Calculated properties

Within PET-OMat-S+D3(BJ) (machine-learned potential), a sheet of Sn4Se3S5 (Cm) (2 layers) is found to have a cleavage energy of 0.34 J/m2.

Within PBE+D3(BJ), a two-dimensional (2D) nanosheet of ordered WS1.75Te0.25 (Cm) (layer number N = 1) is found to have a cleavage energy of 0.54 J/m2.

Within PBE+D3(BJ), a sheet of SbGaSe2Te (R3m) (1 layer) is found to have a cleavage energy of 0.47 J/m2.

Within PBEsol+D3(BJ), a two-dimensional (2D) nanosheet of CdI2-type magnesium bromide (layer number N = 1) is found to have a cleavage energy of 0.39 J/m2.

A sheet of NbSnS3Se (Cm) (1 layer) was studied in rVV10, where its cleavage energy equals 0.37 J/m2.

Within PET-MAD-S 1.6+D3(BJ) (machine-learned potential), a sheet of InGaSeTe (R3m) (1 layer) is found to have a cleavage energy of 0.30 J/m2.

A two-dimensional (2D) nanosheet of Sb2STe2 (R3m) (layer number N = 1) was studied in SevenNet-0+D3(BJ) (machine-learned potential), where its cleavage energy equals 0.44 J/m2.

A two-dimensional (2D) nanosheet of C (carbon) (Fmmm) (4L) was studied in vdW-DF2, where its cleavage energy equals 0.42 J/m2.

A two-dimensional (2D) nanosheet of ordered InSe0.75S0.25 (C2/m) (2L) was studied in r2SCAN+D3(BJ), where its cleavage energy equals 0.26 J/m2.

Within PBE+D3(BJ), a two-dimensional (2D) nanosheet of GeS2 (germanium disulfide) (P42/nmc) (4L) is found to have a cleavage energy of 0.32 J/m2.

Within PBE+D3(BJ), a sheet of 1T-HfSe2 (P-3m1) (4 layers) is found to have a cleavage energy of 0.48 J/m2.

Within DFT (LDA), a two-dimensional (2D) nanosheet of PbZnTe2 (P63mc) (3L) is found to have a cleavage energy of 0.19 J/m2.

A sheet of Sb2Te3 (Pnma) (2 layers) was studied in PBE+D3(BJ), where its cleavage energy equals 0.55 J/m2.

Within r2SCAN+rVV10, a two-dimensional (2D) nanosheet of PbBrI (R3m) (3L) is found to have a cleavage energy of 0.18 J/m2.

Within rev-vdW-DF2, a sheet of FeCl3 (P312) (2 layers) is found to have a cleavage energy of 0.22 J/m2.

A sheet of In3AlGa2S3Se3 (Cm) (2 layers) was studied in PBE+D3(BJ), where its cleavage energy equals 0.32 J/m2.